Calculated properties

zirconium nitride [P6₃/mmc, #194], cell parameters taken from NbN | DFT (PBE) | density of states within about 0.2 eV of the Fermi energy 0.316 states/eV per atom | average Fermi velocity 5.094 10⁵ m/s
Ru₂AsS [Pmm2, #25], under 5 GPa pressure | DFT (PBE) | density of states within about 0.2 eV of the Fermi energy 0.500 states/eV per atom | average Fermi velocity 3.798 10⁵ m/s
LaZn [Pm-3m, #221] | DFT (PBEsol) | density of states within about 0.2 eV of the Fermi energy 0.986 states/eV per atom | average Fermi velocity 4.294 10⁵ m/s | orientationally averaged unscreened plasma frequency 5.064 eV | product of resistivity and electron mean free path, averaged over directions 10.80 10⁻¹⁶ Ω m²
BaFe2PAs [I4mm], -1.5% biaxial strain in the (110) plane | SCAN | density of states within about 0.2 eV of the Fermi energy 0.526 states/eV per atom | elastic strain energy 5.567 meV atom⁻¹ | mean in-plane stress σ∥ (positive = tensile) -3.134 GPa
LiZrAu₂ [Fm-3m, #225], under 2 GPa pressure | DFT (PBE) | density of states within about 0.2 eV of the Fermi energy 0.690 states/eV per atom | average Fermi velocity 4.860 10⁵ m/s
SnSi4C2Ge3 [Cm] | DFT (PBEsol) | density of states within about 0.2 eV of the Fermi energy 0.067 states/eV per atom
ordered Si₂.₅Ge₀.₅C₂ [R3m, #160] | GFN1-xTB (tight binding) | density of states within about 0.2 eV of the Fermi energy 0.176 states/eV per atom
WAsI [P-6m2, #187] | LDA (VWN) | density of states within about 0.2 eV of the Fermi energy 0.850 states/eV per atom
Sb2AlP2As [P3m1], on the lattice of In2AlP2As | r2SCAN+D4 | density of states within about 0.2 eV of the Fermi energy 0.532 states/eV per atom
TaNiSi [F-43m, #216] | DFT (r2SCAN) | density of states within about 0.2 eV of the Fermi energy 0.683 states/eV per atom | average Fermi velocity 4.009 10⁵ m/s | modulus of rigidity (Hill average) 81.84 GPa | E_Hill 216.3 GPa | c11 304.9 GPa | c12 150.3 GPa
TaMo₂CN₂ [Amm2, #38] | DFT-LDA | density of states within about 0.2 eV of the Fermi energy 0.373 states/eV per atom
TaMo₂ [Fmmm, #69] | DFT (r2SCAN) | density of states within about 0.2 eV of the Fermi energy 0.504 states/eV per atom
LaPdRuSn₂ [I-4m2, #119] | r2SCAN+rVV10 | density of states within about 0.2 eV of the Fermi energy 0.639 states/eV per atom
IrNiGeSi [Pm, #6], biaxial ε∥ = -1.5%, (001) plane | SCAN | density of states within about 0.2 eV of the Fermi energy 0.326 states/eV per atom
ZrCoGeSi [Pm, #6] | DFT (PBEsol) | density of states within about 0.2 eV of the Fermi energy 0.541 states/eV per atom
Ag6AlBi [Pmm2], -0.75% uniaxial strain along [010] | DFT (r2SCAN) | density of states within about 0.2 eV of the Fermi energy 0.270 states/eV per atom
Ti₄AgCu₃ [Amm2, #38], biaxial ε∥ = -1%, (001) plane | DFT (PBE) | density of states within about 0.2 eV of the Fermi energy 0.628 states/eV per atom | elastic strain energy 1.249 meV atom⁻¹ | mean in-plane stress σ∥ (positive = tensile) -1.339 GPa
TaWAs2 [Pmm2] | DFT (PBEsol) | density of states within about 0.2 eV of the Fermi energy 0.411 states/eV per atom | average Fermi velocity 4.405 10⁵ m/s
B2 YAu [Pm-3m, #221] | DFT (PBEsol) | density of states within about 0.2 eV of the Fermi energy 0.607 states/eV per atom | average Fermi velocity 6.101 10⁵ m/s | melting point 1812 K; vs measured: melting point 1873 K (B2)
PdPtGeSi [Pm, #6] | DFT (PBE) | density of states within about 0.2 eV of the Fermi energy 0.241 states/eV per atom
Ti₂AlGaO₆ [R3, #146] | DFT (PBEsol) | density of states within about 0.2 eV of the Fermi energy 0.510 states/eV per atom | near-EF spin polarization 99.89 % | maximum site-projected spin moment 0.869 μ_B
titanium hydride [Fm-3m, #225], cell parameters taken from ZrH₂ | DFT (PBEsol) | density of states within about 0.2 eV of the Fermi energy 0.732 states/eV per atom | average Fermi velocity 1.646 10⁵ m/s
RuAg₃ [Cmmm, #65] | DFT (r2SCAN) | density of states within about 0.2 eV of the Fermi energy 0.539 states/eV per atom | average Fermi velocity 6.445 10⁵ m/s | near-EF spin polarization -36.78 % | maximum site-projected spin moment 1.438 μ_B
CaAgCoAs₂ [I-4m2, #119], -2.25% biaxial strain parallel to (110), zero out-of-plane strain | DFT (PBEsol) (remark: not the ground state) | density of states within about 0.2 eV of the Fermi energy 0.674 states/eV per atom | near-EF spin polarization -43.82 % | maximum site-projected spin moment 0.626 μ_B | elastic strain energy 10.83 meV atom⁻¹ | mean in-plane stress σ∥ (positive = tensile) -4.527 GPa